| Compound | Space group | Case | Functional | Remark | Result |
|---|---|---|---|---|---|
| Ba3Sr3Ir3Al2Ga | No. 8 | uniaxially strained by +0.8% along [010] | HSEsol | - | near-Fermi-level density of states (DOS, window half-width ≈ 0.4 eV) 0.660 states/eV per atom; strain energy 0.297 meV atom⁻¹; applied uniaxial stress (σ > 0 for tension) 0.318 GPa |
| BeNa2SiTeSe3 | No. 1 | - | HSE06 hybrid DFT | doubtful: it includes the strain energy of another functional's geometry | formation energy from the elements -0.84 eV/atom |
| Ir8Ag | I4/mmm | - | DFT-LDA | doubtful: it includes the strain energy of another functional's geometry | formation energy from the elements 0.41 eV/atom |
| Hf3ScAs2 | No. 115 | - | r2SCAN meta-GGA | - | lattice parameter a 3.852 Å; unit-cell parameter c 7.610 Å; theoretical density 10.74 g cm⁻³; mean distance to the closest neighbouring atom 2.758 Å |
| Ni6CuAgIn4 | No. 139 | using the Ni6CuAgAl4 cell parameters | r2SCAN meta-GGA | - | near-Fermi-level density of states (DOS, window half-width ≈ 0.4 eV) 0.418 states/eV per atom |
| Hg2Zn3Se4Te | No. 160 | - | r2SCAN+D4 | doubtful: it includes the strain energy of another functional's geometry | formation energy from the elements -0.50 eV/atom |
| InSbSe2Te | No. 156 | - | r2SCAN+D3(BJ) | - | formation energy from the elements -0.43 eV/atom |
| Ba2CoLiN | No. 123 | - | r2SCAN meta-GGA | - | bulk modulus K 48 GPa |
| PtZnPb2O6 | No. 146 | R3 ordering, 74% unlike pairs | MACE-MPA-0 (machine-learned potential) | - | relative energy vs. the R3 ordering with 68% heteroatomic pairs -12.98 meV atom⁻¹ |
| Pb4HgTe5 | I4/mmm | - | GFN1-xTB (tight binding) | - | bulk modulus K 89 GPa |
| Pb2Hg4SSe5 | No. 156 | - | HSE06 hybrid DFT | - | theoretical density 7.142 g cm⁻³; mean distance to the closest neighbouring atom 2.711 Å; lattice parameter a 4.358 Å; unit-cell parameter c 23.23 Å; avg. NN distance at the Hg site (4 neighbors) 2.668 Å |
| PbO2 | Pnma | +1% uniaxial strain along [010] | GGA-PBEsol | doubtful: the average over energy may be far from the value at the Fermi level itself, and can even change the other way | near-Fermi-level density of states (DOS, window half-width ≈ 0.4 eV) 0.572 states/eV per atom |
| BeCd3TeSe3 | R3m | - | MACE-MPA-0 (machine-learned potential) | - | volume per atom 27.8 Å³/atom |
| TiSiC2 | No. 186 | - | GGA-PBEsol | doubtful | orientationally averaged effective hole mass (harmonic average) 1.561 m_0 |
| ScCr2Ge2 | No. 139 | (001) biaxial strain, ε∥ = -1.5%, ε⊥ = 0 | r2SCAN meta-GGA | - | mean distance to the closest neighbouring atom 2.537 Å; shortest Sc nearest-neighbour distance 2.970 Å; maximum first-shell Sc–neighbour separation r_max 3.361 Å |
| Hf3Fe4Ga | No. 166 | - | GGA-PBEsol | - | formation energy from the elements -0.36 eV/atom |
| Al3Ga3S6TeSe2 | Cm | +3% biaxial strain in the (001) plane, other dimensions held | BLYP+D3(BJ) | - | average electron effective mass 0.30 m_0 |
| MgHCl | No. 194 | (11-20) biaxial strain, ε∥ = +2.25%, ε⊥ = 0 | GLLB-SC | - | calculated smallest direct gap 6.566 eV |
| Co7Al | No. 225 | - | r2SCAN meta-GGA | - | net spin moment 1.45 Bohr magnetons per atom |
| VS2 | No. 205 | parallel (FM) spin order | sX-LDA | - | net spin moment 1.00 Bohr magnetons per atom |
| MnFeCo3Ni3 | No. 99 | (001) in-plane biaxial strain of +2.4% | DFT-LDA | - | calculated band gap 0.00 eV |
| Bi2SbGaS6 | R3m | - | rVV10 | - | volume per atom 24.6 Å³/atom |
| CO2 | Pa-3 | - | HSE06 hybrid DFT | doubtful: it includes the strain energy of another functional's geometry | total energy with respect to the P42/mnm structure -7.16 meV atom⁻¹ |
| AuPd2In2 | No. 107 | - | rMS-RPBEl | - | near-Fermi-level density of states (DOS, window half-width ≈ 0.2 eV) 0.392 states/eV per atom |
| H2ZnF4 | C2/m | - | r2SCAN-L | - | calculated smallest direct gap 4.753 eV |
| Ta3Cu5 | No. 65 | - | PET-OMat-S (machine-learned potential) | doubtful: it relaxed to a cell whose proportions differ from the given one's by over 8% | min. optical phonon freq. at Γ (imag. as negative) 26.84 cm-1 |
| LaRu2Si | No. 63 | - | BLYP | - | near-Fermi-level density of states (DOS, window half-width ≈ 0.2 eV) 0.631 states/eV per atom |
| SrNiYTaO6 | No. 216 | - | SCAN+rVV10 | - | average electron effective mass 0.71 m_0 |
| CaTiF6 | No. 166 | - | WC | - | formation energy from the elements -3.70 eV/atom |
| Ca2FeRu3Si2P2 | No. 46 | - | WC | doubtful: it includes the strain energy of another functional's geometry | relative energy vs. C2 ordering -3.764 meV atom⁻¹ |
| Ti4InCN2 | No. 187 | using the Ti4AlCN2 cell parameters | r2SCAN meta-GGA | - | near-Fermi-level density of states (DOS, window half-width ≈ 0.2 eV) 0.425 states/eV per atom |
| Rb2Ge2Se5 | P21/c | - | r2SCAN+rVV10 | - | formation energy from the elements -0.81 eV/atom |